crystal	space group	case	theory	remark	result
AlB2-type B<sub>2</sub>Y	#191	-	DFT (PBE)	-	B<sub>0</sub> 165 GPa
1T-Se<sub>2</sub>V	#164	keeping the PtSe<sub>2</sub> lattice	PBE+D3(BJ)	doubtful	Drude plasma energy ħω_p along the c axis 2.575 eV
tetragonal Ca<sub>2</sub>O<sub>6</sub>RuTi	#123	keeping the Sr<sub>2</sub>TiRuO<sub>6</sub> lattice	DFT (r2SCAN)	-	calculated bandgap 0.00 eV
monoclinic ordered Sn<sub>0.2</sub>Si<sub>0.8</sub>	#8	-	TPSS	doubtful: the gap is so narrow that the bands may be crossed or inverted	calculated lowest direct band-gap energy E<sub>dir</sub> 0.371 eV
hexagonal CaCo<sub>2</sub>Zn<sub>9</sub>	#191	-	PET-OMat-S (machine-learned potential)	doubtful: it relaxed to a cell whose proportions differ from the given one's by over 8%	frequency of the lowest Γ-point optical mode (negative values denote imaginary frequencies) 27.24 1/cm
monoclinic AlGaInN<sub>3</sub>	#8	-	PET-MAD-S 1.6 (machine-learned potential)	-	arithmetic mean of the Voigt and Reuss shear moduli 95.08 GPa; Hill-averaged Young's modulus 242.3 GPa
monoclinic CoMn<sub>2</sub>Ni	#10	under biaxial strain of -2.4% in the (001) plane	SevenNet-0 (machine-learned potential)	-	volume 10.3 Å^3/atom
BiSbSe<sub>3</sub>	-	2D form, under an in-plane biaxial strain of +1%	MACE-MPA-0 (machine-learned potential)	-	strain energy E<sub>s</sub> 1.249 meV/atom; avg. in-plane σ<sub>2D</sub> (tension > 0) 0.667 N/m
rhombohedral BaO<sub>6</sub>SrZr<sub>2</sub>	#160	-	rSCAN	-	harmonic mean of the directional hole effective masses 1.291 mₑ
In2SeS	-	sheet, +1% uniaxial strain in its plane, at right angles to a shortest lattice vector	DFT (LDA)	-	ionization energy 6.33 eV
GaB5P6	Cm	-0.75% biaxial strain in the (001) plane	DFT (PBE)	-	strain energy E<sub>s</sub> 1.832 meV/atom; average in-plane stress (σ<sub>xx</sub> + σ<sub>yy</sub>)/2 (tensile > 0) -2.920 GPa
BaCaZr2O6	P4/mmm	-	RPBE	doubtful: it includes the strain energy of another functional's geometry	formation energy per atom -3.04 eV atom⁻¹
trigonal CGe<sub>5</sub>Sn<sub>2</sub>	#156	-	DFT (r2SCAN)	-	formation energy per atom 0.33 eV atom⁻¹
tetragonal HfO<sub>6</sub>Pb<sub>2</sub>Ti	#87	under biaxial strain of -1.5% in the (001) plane	DFT (PBE)	-	lattice parameter a 5.628 Å; lattice parameter c 8.272 Å; ρ<sub>calc</sub> 9.339 g/cm^3; avg. NN distance r<sub>NN</sub> 2.122 Å; minimum distance from Ti to its nearest neighbors 1.959 Å; maximum first-shell Ti–neighbour separation r<sub>max</sub> 2.023 Å
cubic ordered Mg<sub>0.75</sub>Hg<sub>0.25</sub>	#221	-	DFT (PBEsol)	-	C44 26.01 GPa; ν (Hill average) 0.321; polycrystalline P-wave velocity 3.625 km s⁻¹; aggregate shear-wave velocity V<sub>S</sub> 1.861 km s⁻¹; Θ<sub>D</sub> (elastic) 226.1 K
Ba3ZrTi2O9	Pmm2	-	DFT (PBE)	-	effective mass of electrons 0.76 mₑ